| Crystal | Space group | Case | Functional | Remark | Result |
|---|---|---|---|---|---|
| orthorhombic (Pca2_1) ZrO₂(001) ferroelectric capacitor with Ti-terminated TiN(111) electrodes at zero bias | - | 8 cation planes thick, rock-salt TiN strained to fit the film, abrupt single-domain model, polarization counted from cubic fluorite, with 1/2 O removed and 1/2 F added for each outermost cation at its top interface, polarized away from the top interface | LDA on r2SCAN+rVV10 geometries | the same calculation in HSE06 missed its lab check; a band edge is near the Fermi level in r2SCAN+rVV10, so carriers may spill into the film; electrons in the film probably pin an interface's barrier | conduction-band offset from the electrode Fermi level (P away from the interface) 0.61 eV; n-type SBH (polarization into the interface) 0.25 eV; hole Schottky barrier height with polarization pointing away from the interface 3.22 eV; p-type Schottky barrier with polarisation pointing towards the interface 3.58 eV |
| step in which adsorbed Co(CH₂CHCH₂)(CO)₃ and adsorbed O react to give adsorbed Co(CO)₃ and adsorbed CH₂CHCH₂O on Co(0001) | - | - | harmonic transition-state theory on r2SCAN+rVV10//rev-vdW-DF2 | the same calculation in rev-vdW-DF2 missed its lab check on barriers; a ligand is bound by another atom than usual; its magnetic state may differ from rev-vdW-DF2's; only an estimate, as no saddle converged | common logarithm of the rate constant of the forward reaction in s⁻¹ per site, at 200 °C and unit coverages -2.2; common logarithm of the rate constant of the forward reaction in s⁻¹ per site, at 300 °C and unit coverages 0.5; common logarithm of the rate constant of the forward reaction in s⁻¹ per site, at 400 °C and unit coverages 2.4; common logarithm of the rate constant of the back reaction in s⁻¹ per site, at 300 °C and unit coverages 0.3 |
| hydroxylated hexagonal La2O3(0001), with 10.0 OH per nm² | - | reaction O-H* + LaCp3 → O-La(C5H5)2* + CpH (first ligand exchange), 1.20 nm² cell | transition-state theory on HSE06-D3(BJ)//r2SCAN+rVV10 | r2SCAN+rVV10 missed its lab check on barriers; a barrierless path may exist; a higher saddle may lie on the way; the products lie above the transition state | lg(k/s⁻¹), adsorbed state → TS, at 100 °C 4.7; lg(k/s⁻¹), adsorbed state → TS, at 200 °C 6.3; lg(k/s⁻¹), adsorbed state → TS, at 300 °C 7.3; lg(k/s⁻¹), adsorbed state → TS, at 400 °C 8.1 |
| zb-GaN:Sb with Sb on 16.7% of cation sites | - | no applied stress, one SQS realization with cell contents Ga₄₀Sb₈N₄₈ | HSE06 on r2SCAN+rVV10 geometries | not checked against measurements; sensitive to the k-mesh or electronic state | E − Ewz 9.2 meV per formula unit |
| fully strained Al₀.₂₅Ga₀.₇₅N on (0001) GaN | - | N vacancy (charge +1; 4.1 Å into the Al0.25Ga0.75N from the interface at the N face (000-1) of GaN; nearest its centre are Ga at 2.0 Å, Ga at 2.0 Å and Ga at 2.0 Å) in a stack | PBEsol on HSE06 geometries | atoms' shifts narrowly missed their lab check; one small model of the interface; the alloy is an ordered stand-in | defect-induced Ga 2p core-level binding energy shift (initial-state approximation, mean of 3 atoms at 2.0 Å from the defect centre) 0.89 eV; defect-induced Al 2p BE shift in the initial-state approximation (one atom, 2.0 Å from the defect center) 1.06 eV; defect-induced N 1s core-level binding energy shift (initial-state approximation, mean of 5 atoms at 3.1 Å from the defect centre) 0.50 eV; average initial-state N 1s BE shift due to the defect for the 4 atoms in the lower-valued of 2 groups 3.2 Å from its center 0.48 eV; defect-induced N 1s XPS binding energy shift in the initial-state approximation for the one atom of the higher-valued of 2 types located 3.2 Å from the center of the defect 0.55 eV; defect-induced Ga 2p BE shift in the initial-state approximation (one atom, 3.2 Å from the defect center) 0.37 eV |
| t-phase Hf₀.₅Zr₀.₅O₂ (P42/nmc) with 12.5% Ho (cation-site basis) and 3.12% compensating O vacancies (O-site basis) | - | no applied stress, one SQS realization with cell contents Hf₁₄Zr₁₄Ho₄O₆₂ | DFT (LDA) | not checked against measurements | orientationally averaged ε∞ 5.25 |
| CoAl | Pm3̄m | under equibiaxial tensile strain in the (110) plane, relaxed along the normal | DFT-r2SCAN | run without spin, though a magnetic state lies lower at the highest stress | normal stress σ along the in-plane [001] direction at the highest point of the stress-strain curve (σ > 0 in tension) 20.8 GPa; normal stress along the in-plane direction transverse to [001] at the highest stress (tensile positive, compressive negative) 33.2 GPa; shortest Co–Co bond length at peak stress among bonds present in the unstrained crystal 2.9 Å; length of the longest original Co–Co bond at the stress maximum 3.19 Å; shortest Al–Al bond length at peak stress among bonds present in the unstrained crystal 2.9 Å; length of the longest original Al–Al bond at the stress maximum 3.19 Å |
| TaC | Fm3̄m | vacancy-mediated migration of osmium, substitutional on the C site, paired with a C vacancy, chemical potentials limited by the elemental phases or spontaneous vacancy formation, competing compounds neglected | PBEsol on r2SCAN geometries | the same calculation in r2SCAN missed its lab check; diffusion in real samples may be far faster | activation energy for diffusion including vacancy formation in the tantalum-rich limit 2.51 eV; activation energy for diffusion including vacancy formation in the carbon-rich limit 2.94 eV |
| SiH2Cl2 adsorbed on GaN(0001), with H on three in four of the top Ga atoms | - | coverage 0.95 per nm², intact | rev-vdW-DF2//r2SCAN+rVV10 | not checked against measurements; the slab has an unscreened polarization field; at best metastable, as a reacted form is lower in r2SCAN+rVV10; a bond of the surface opens | adsorption energy (negative if bound) -0.63 eV |
| Ru(C5H7O2)3 adsorbed on Si-modified Ru(101̄5) (5.9 Si adatoms per nm²) | - | 1.69 nm² cell, acac: acetylacetonate | RPBE//rev-vdW-DF2 | the same calculation in rev-vdW-DF2 missed its lab check on clean surfaces; the clean surface was searched harder than the layer; it binds differently on the clean surface | adsorption energy difference from the bare surface (positive if weaker) 3.10 eV |
| gaseous WCl5(NiPr2) | - | name: pentachloro(diisopropylamido)tungsten | ωB97M-V//ωB97X-D3(BJ) | - | W 5d contribution to the orbital occupied by the extra electron at the optimized anion geometry 68 %; Cl 3p contribution to the orbital occupied by the extra electron at the optimized anion geometry 26 %; rms radius of the added electron's orbital at the anion equilibrium geometry 1.7 Å |
| monoclinic HfO₂ | P2₁/c | tin-titanium pair (SnHf–TiHf), defect charge -1, electron spin 1/2, point symmetry ~C1 | DD-PBE0 on HSE06 geometries | - | total spin population on the Hf atoms 0.02 electrons; total spin population on the O atoms 0.08 electrons; total spin population on the Sn atoms 0.00 electrons; total spin population on the Ti atoms 0.90 electrons |
| a-In–Ga–Zn–O with cation ratio In:Ga:Zn = 1:1:2 | - | Zn atom (bonded to 4 O; 2.51 Å from the defect) at interstitial H (charge -1; as a hydroxyl; nearest metals Zn at 2.4 Å, Zn at 2.5 Å, Zn at 2.5 Å, Ga at 2.5 Å and Zn at 2.9 Å) | DFT-r2SCAN | such values missed their lab check; a learned potential made the glass; it may ionize in a larger cell; metals trap two of the electrons, and in HSE06 such forms are almost never as stable as charge +1 | QCC C_Q for Zn-67 25.8 MHz; EFG asymmetry parameter η 0.38 |
| ordered Hf₀.₅Zr₀.₅O₂ | Pc | magnesium-titanium pair (MgHf–TiHf), alloy with ordered site occupancies, energetically preferred defect structure taken separately for each charge | DFT-HSE06 | its two charges lie on unlike sites or axes; not checked against measurements | defect level E(0/-2) − Ev, hydrostatic strain with ΔV/V₀ = -1.5% 1.159 eV; defect level E(0/-2) − Ev, hydrostatic strain with ΔV/V₀ = +1.5% 1.136 eV; CTL (0/-2) referenced to the valence band edge, -2% in-plane biaxial strain on (001) 1.143 eV; CTL (0/-2) referenced to the valence band edge, +2% in-plane biaxial strain on (001) 1.162 eV; (0/-2) charge transition level above the VBM at -1% strain under uniaxial stress along [100] 1.137 eV; (0/-2) charge transition level above the VBM at +1% strain under uniaxial stress along [100] 1.153 eV |
| clean GaAs(110) surface | - | Zr atom (bonded to 4 Cl, and to 2 As and Ga of the surface) of intact adsorbed ZrCl4, adsorption density 0.74 nm⁻² | r2SCAN+rVV10 | - | smallest bond length d(Zr–Cl) 2.33 Å; longest Zr-Cl bond distance 2.56 Å; distance from adsorbate Zr to the bonded surface As atom 2.98 Å; distance from adsorbate Zr to the bonded surface Ga atom 3.22 Å; Δz above the uppermost heavy atom of the adsorbate-free surface 2.1 Å |
| 3C-SiC(001)-2×1, otherwise covered with H | - | reaction H(g) + CH3* → CH2* + H2(g) (abstraction by a radical) at a surface Si atom, Si-H at a neighbouring site, 1.52 nm² periodic surface cell | RPBE//r2SCAN+rVV10 | not checked against measurements; the surface has already gained unpaired spins | reactant adsorption energy (negative if bound) -0.51 eV |
| amorphous indium zinc oxide with an atomic In:Zn ratio of 5:1 | - | O atom (bonded to 4 In; 2.84 Å from the defect) at interstitial H (charge +1; as a hydroxyl; nearest metals In at 2.6 Å, In at 2.6 Å, In at 2.6 Å, In at 2.8 Å and In at 3.4 Å) | DFT-r2SCAN | such values missed their lab check; a learned potential made the glass; the sign means little, as η is near 1 | ¹⁷O quadrupole coupling constant (C_Q) -2.76 MHz; EFG asymmetry parameter η 0.94 |
| interface-adjacent O vacancy for o-HfO₂(100) on a-Al₂O₃ | - | 5.8 Å into orthorhombic HfO₂ from interface 2, site bonded to 3 Hf | DFT-HSE06 | one site in one model | net spin polarization N↑ − N↓ in charge state +1 1 μB; shortest Hf-Hf distance across the vacancy in charge state +1 3.61 Å; maximum Hirshfeld spin moment on a single atom (Hf), charge state +1 0.28 μB |
| H at an interstitial site in amorphous In-W oxide (In:W = 14:1 at. ratio) | - | realization no. 5 of the 156-atom cell | DFT-HSE06 | a learned potential made the glass; the activation energy is too high, to judge by measurements on In-Ga-Zn oxides | effective long-range hopping barrier with the deepest site as energy zero, charge +1 1.39 eV |
| a-In–Ga–Zn–O with cation ratio In:Ga:Zn = 1:1:4 | - | O atom (bonded to 4 Zn; 3.89 Å from the defect) at an O vacancy (charge +2; the missing O was bonded to 1 Ga and 2 Zn; nearest metals Zn at 2.1 Å, Zn at 2.3 Å, Ga at 2.9 Å, Zn at 3.1 Å and Zn at 3.2 Å) | HSE06 on r2SCAN geometries | such values missed their lab check; a learned potential made the glass; the sign means little, as η is near 1 | ¹⁷O quadrupole coupling constant (C_Q) 2.41 MHz |
| monoclinic ZrO2 | P21/c | Nb on Zr's site next to a vacancy of O, charge -2, spin 1/2, on the O site with 4 Zr at a mean 2.21 Å, about C1 symmetry, nucleus: Zr with 6 O at 2.08 to 2.26 Å, 3.2 Å from the atom with the most spin | PBEsol on HSE06 geometries | hardly checked against measurements for such a metal; the isotropic part lacks core polarization | ⁹¹Zr dipolar hyperfine term T (A∥ = a_iso + 2T) 0.56 MHz |
| the reaction N2H4* → NH2NH* + H* on Rh(211) precovered with 1.7 (MeCp) per nm² | - | 1.78 nm² cell | harmonic transition-state theory on optB88-vdW//rev-vdW-DF2 | the same calculation in rev-vdW-DF2 missed its lab check on clean surfaces' barriers; the layer has a lower arrangement that the search missed; any barrier to entering the layer is left out | log10(sr) at 300 °C, with sr the reactive sticking coefficient without blocking by the layer 0.0 |
| zinc-blende BP | F4̄3m | iridium substituting for boron (IrB) | DFT-r2SCAN | - | iridium Bader net charge at a total defect charge of +2 -0.41 e; iridium Bader net charge at a total defect charge of +1 -0.48 e; iridium Bader net charge at a total defect charge of 0 -0.54 e; iridium Bader net charge at a total defect charge of -1 -0.61 e |
| amorphous SiOₓ with x = 1.5 (modelled as Si44O66) | - | reaction Si-O + HCl → Si-Cl + H-O of one molecule with one Si-O bond, at one 1.63 Å bond picked as typical, with the attacked Si bonded to 4 O, and the leaving O to 2 Si at an angle of 156° to the bond | r2SCAN on r2SCAN+rVV10 geometries | the same calculation in r2SCAN+rVV10 missed its lab check on reaction energies; the glass is a bond-switching model | reaction energy relative to the gas-phase molecule and the pristine glass (negative = exothermic) 1.15 eV |
| wurtzite AlN | - | oxygen-oxygen pair (ON–ON), charge +1, spin 1/2, about Cs symmetry, nucleus: Al with 2 N at 1.88 to 1.91 Å and 2 O at 1.99 to 2.00 Å, with the most spin | DD-PBE0 on HSE06 geometries | this charge is never the stable one | ²⁷Al quadrupolar coupling constant 13.2 MHz; Voronoi spin population of the atom 0.263 electrons |
| GaF₃(011̄2), fivefold site | - | reaction Ga(NH2)* + 2 F* → Ga vacancy + GaF2(NH2)(g) at a top Ga atom (originally bonded to 5 F), 2.01 nm² slab cell | HSE06-D3(BJ)//r2SCAN+rVV10 | not checked against measurements | E_des of the etch product 4.92 eV |
| clean Pd(111) | - | ordered monolayer of the carboxylic acid C5H10O2 (R-COOH → RCOO* + ½ H2, R = butyl) | rev-vdW-DF2 | this kind of calculation missed its lab check; r2SCAN+rVV10's magnetism here may be an artefact | most favourable monolayer density in terms of energy per molecule (of 3.81, 4.36 and 5.09) 4.36 molecules/nm² |
| regular Si-Si bond with added H near the interface of SiO₂ on relaxed Si₀.₅Ge₀.₅(001) | - | d_int = 0.7 Å (in Si₀.₅Ge₀.₅, from interface #2) | DFT-HSE06 | one site in one model | net spin polarization N↑ − N↓ in charge state 0 1 μB; nearest-neighbour distance of the H atom (H–Si), q = 0 1.498 Å; IAO atomic charge of H for the defect in charge state 0 -0.15 e; maximum Hirshfeld spin moment on a single atom (Si), charge state 0 0.50 μB |
| gas-phase ligand exchange between TiF₄ and TiCl₄ to form TiClF₃ and TiCl₃F | - | - | ωB97X-D3(BJ) | - | length of the first reactant's titanium–fluorine bond undergoing reaction 1.74 Å; MBO of the reacting Ti–F bond in reactant 1 0.98; Hirshfeld charge q_Ti in reactant 1 0.84 e; second reactant's reacting Ti–Cl bond length 2.16 Å; Mayer bond order in reactant 2 of the Ti–Cl bond involved in the reaction 1.20; Hirshfeld charge on Ti in the second reactant 0.42 e |
| amorphous-phase In₂O₃ | - | In atom (bonded to 6 O at 2.09 to 2.36 Å) (the lower in coupling of 2 such), non-defective cell, melt-quench realization 5 | LAK on r2SCAN geometries | such values missed their lab check, which had only other elements; a learned potential made the glass | ¹¹⁵In C_Q -156 MHz |
| antipolar orthorhombic (Pbca) HfO₂ doped with 12.5 cat.% Ce | - | on a (111) polar-phase template at 0% epitaxial strain, in its own energetically favored orientation, one Hf₂₈Ce₄O₆₄ quasirandom configuration | HSE06 on r2SCAN+rVV10 geometries | not checked against measurements | theoretical band gap Eg (counting any defect levels) 3.97 eV |
| the gas-phase silylation Mo(CH2CHCH2)Cp(CO)2 + Si2Cl6 → Mo(SiCl3)Cp(CO)2 + SiCl3CH2CHCH2 | - | - | transition-state theory with Eckart tunneling on ωB97M-V//ωB97X-D3(BJ) | not checked against measurements | log₁₀[k∞(100 °C)/(cm³ molec⁻¹ s⁻¹)] -39.0; log₁₀[k∞(200 °C)/(cm³ molec⁻¹ s⁻¹)] -34.2; log₁₀[k∞(300 °C)/(cm³ molec⁻¹ s⁻¹)] -31.1; log₁₀[k∞(400 °C)/(cm³ molec⁻¹ s⁻¹)] -28.9 |